compound; symmetry; system; method; remark; result
orthorhombic ordered Hf0.5Zr0.5O2; Cmmm; N(O), site 4g, first coordination shell of 1 Hf and 2 Zr, d_avg = 2.10 Å; HSE06 hybrid DFT; not checked against measurements; 300 K emission peak width (FWHM) for capture of a CBM electron by the 0 charge state 0.71 eV
MgAl2O4 spinel; Fd-3m; Fe(Al); DD-RSH-CAM; this method missed its lab check on levels; spectral width of the emission at T = 300 K (h⁺ capture, initial q = -1) 0.80 eV
wurtzite CdSe; -; Sb(Se); DD-RSH-CAM; this method missed its lab check on levels; 300 K emission peak width (FWHM) for capture of a CBM electron by the 0 charge state 0.35 eV
4H-SiC; P63mc; Pb(C), substitutional site 2b, coordination number 4 with Si ligands, mean bond length at the site 1.88 Å; HSE06 hybrid DFT; -; 300 K emission peak width (FWHM) for capture of a CBM electron by the +1 charge state 0.45 eV